Calculated properties

At the transition-state theory on rev-vdW-DF2//r2SCAN+rVV10 level, the reaction O-TaCl4* + SiH4 → O-TaHCl3* + SiH3Cl (ligand swap with a co-reactant; following O-H* + TaCl5 → O-TaCl4* + HCl; the grafted Ta is bonded to one O and one OH of the surface) on low-cristobalite SiO$_{2}$(101) with 4.9 single silanol groups per square nanometre (periodic surface cell, 1.63 nm²) (remark: not checked against measurements) shows a log10 r (r in s⁻¹ per free site), from the gas phase at 1 Torr and 100 °C of -7.5, a log10 r (r in s⁻¹ per free site), from the gas phase at 1 Torr and 200 °C of -5.2, a log10 r (r in s⁻¹ per free site), from the gas phase at 1 Torr and 300 °C of -3.7, a log10 r (r in s⁻¹ per free site), from the gas phase at 1 Torr and 400 °C of -2.6, a log10 of the rate constant in s⁻¹ from the adsorbed state at 100 °C of -1.6 and a log10 of the rate constant in s⁻¹ from the adsorbed state at 200 °C of 1.2.
At the r2SCAN+rVV10//rev-vdW-DF2 level, a (201)-oriented platinum monosilicide surface (#62) (outer planes as cut: Pt/Si/Pt/Pt at depths of 0.0/0.2/0.3/1.3 Å, axes: 5.7 × 3.6 × 6.0 Å) (remark: not checked against measurements) shows a specific surface energy (at mid-range chemical potentials) of 2.17 J/m².